At the r2SCAN level, AgZnGaSe3 (space group C2221) shows a r2SCAN electronic dielectric constant of 7.35.